DFT results

formula	space group	case	functional	remark	result
bare Pd(111)	-	F atom (bonded to 3 Pd of the surface; one of 2 alike) of reacted F2 (split into 2 × F (on Pd)), coverage 0.95 per nm²	r2SCAN ΔSCF on r2SCAN+rVV10 geometries	not checked against measurements; other products may be lower	F 1s XPS BE shift (ref. F bonded to F in F2 gas, adsorbate-free surface WF added) -9.48 eV; initial-state component of the F 1s binding-energy shift with respect to F bonded to one other F in the free F2 molecule (vacuum-referenced by adding the adsorbate-free surface's work function) -3.91 eV; final-state contribution ΔE_final to the F 1s BE shift from F bonded to a neighboring F in gaseous F2 (vacuum-referenced by adding the adsorbate-free surface's work function) -5.57 eV
bare GaN(10-10)	-	F atom (bonded to B, and to Ga of the surface) of intact adsorbed BF3, coverage 1.01 per nm²	r2SCAN ΔSCF on r2SCAN+rVV10 geometries	not checked against measurements; partly dissociated, with a bond stretched by over 18%	F 1s core-electron binding energy shift (ΔCEBE) relative to F bound to B in an isolated BF3 molecule -4.02 eV; F 1s CLS in the initial-state approximation, relative to F bonded to B in isolated BF3 molecules -1.08 eV; screening contribution to the F 1s binding energy shift with respect to F bound to B in gaseous BF3 -2.94 eV
clean W(110)	-	F atom (bonded to 2 W of the surface; one of 2 alike) of reacted CF3 (split into CF (on W) and 2 × F (on W)), adsorbed at an areal density of 0.88/nm²	PBEsol ΔSCF on r2SCAN+rVV10 geometries	not checked against measurements; other products may be lower	F 1s binding energy shift relative to F bonded to H in gas-phase HF (work function of the adsorbate-free surface added) -4.84 eV
clean Co(0001)	-	F atom (bonded to N; one of 3 alike) of intact adsorbed NF3, adsorbed at an areal density of 1.19/nm²	RPBE ΔSCF on r2SCAN+rVV10 geometries	not checked against measurements; at best metastable, as a reacted form is lower	F 1s binding energy shift relative to F bonded to N in gas-phase NF3 (work function of the adsorbate-free surface added) -4.06 eV
bare monoclinic ZrO2(-111)	-	F atom (bonded to H, and to Zr of the surface; donating an H bond to O) of intact adsorbed HF, coverage 0.75 per nm²	HSE06 ΔSCF on r2SCAN+rVV10 geometries	not checked against measurements; at best metastable, as a reacted form is lower	F 1s core-electron binding energy shift (ΔCEBE) relative to F bound to H in an isolated HF molecule -3.34 eV
A-lanthanum sesquioxide	-	(Si_La–F_O) defect complex, charge 0, on the O site with 4 La at 2.37 to 2.45 Å, atom: F with 3 La at 2.46 to 2.50 Å and 3 O at 2.80 to 3.08 Å, part of the defect	HSE06 ΔSCF on r2SCAN geometries	such values missed their lab check, which had only other elements	ΔE_B(F 1s) relative to F_O (q = +1) -0.71 eV
bare β-Si3N4(0001)	-	F atom (bonded to Si of the surface; one of 3 alike) of reacted octafluorocyclobutane (split into C4F5 (on N and Si) and 3 × F (on Si)), coverage 0.67 per nm²	PBEsol ΔSCF on r2SCAN+rVV10 geometries	not checked against measurements; the surface is metastable, as it has a lower form; other products may be lower	F 1s core-electron binding energy shift (ΔCEBE) relative to F bound to C in an isolated C4F8 molecule -3.50 eV
HfO2(-111) (monoclinic, fluorinated, F coverage 18.3 nm⁻²)	-	F atom (bonded to Xe, and to Hf of the surface) of intact adsorbed XeF2, adsorbed at an areal density of 0.76/nm²	HSE06 ΔSCF on r2SCAN+rVV10 geometries	not checked against measurements; the surface is metastable, as it has a lower form; a bond of the surface opens	F 1s core-electron binding energy shift (ΔCEBE) relative to F bound to Xe in an isolated XeF2 molecule 0.96 eV
bare RuAl(110)	-	F atom (bonded to Al and 2 Ru of the surface) of reacted SF4 (split into FS (on Ru), F (on Al) and 2 × F (on Al and Ru)), coverage 1.00 per nm²	PBEsol ΔSCF on r2SCAN+rVV10 geometries	not checked against measurements; other products may be lower	ΔE_B(F 1s) + Φ(adsorbate-free surface), relative to the average over 4 F bonded to S in gaseous SF4 -4.78 eV
(2×1)-reconstructed Si(100) surface with each dimer atom capped by one Cl	-	F atom (bonded to Si of the surface; one of 3 alike) of reacted ClF3 (split into Cl (on Si) and 3 × F (on Si)), adsorbed at an areal density of 0.85/nm²	r2SCAN ΔSCF on r2SCAN+rVV10 geometries	not checked against measurements; other products may be lower	F 1s BE shift from the 3-atom average of F bonded to Cl in gas-phase ClF3 -1.38 eV; initial-state effect on the fluorine 1s binding-energy shift with respect to F bound to Cl in gas-phase ClF3, an average over 3 such atoms -0.38 eV; CLS_FS of F 1s with respect to F bonded to Cl in gaseous ClF3, a mean over 3 such atoms -1.00 eV
MgO	Fm-3m	B on Mg's site next to F on O's site, charge 0, atom: F with 3 Mg at 1.86 to 1.98 Å, part of the defect	r2SCAN ΔSCF	such values missed their lab check, which had only other elements	ΔE_B(F 1s) relative to F_O (q = +1) -2.05 eV; F 1s initial-state CLS vs. F_O (q = +1) -2.25 eV; final-state relaxation contribution to the F 1s BE shift (reference: F on the O sublattice at charge +1) 0.20 eV
α-aluminum(III) oxide	-	(F_O–Cl_O) defect complex, charge -2, atom: F with 3 Al at 1.78 to 2.25 Å and 2 O at 2.09 to 2.17 Å, part of the defect	HSE06 ΔSCF on r2SCAN geometries	such values missed their lab check, which had only other elements	ΔE_B(F 1s) relative to F_O (q = +1) -4.09 eV
bare In0.5Ga0.5As(110)	-	F atom (in F2N; bonded to N; one of 2 alike) of reacted NF3 (split into F2N (on As) and F (on Ga and In)), coverage 0.69 per nm²	r2SCAN ΔSCF on r2SCAN+rVV10 geometries	not checked against measurements; the alloy is an ordered stand-in; other products may be lower; less sure, as electrons probably drifted into a level that the hole pulls down	F 1s core-electron binding energy shift (ΔCEBE) relative to F bound to N in an isolated NF3 molecule -4.34 eV; screening contribution to the F 1s binding energy shift with respect to F bound to N in gaseous NF3 -2.74 eV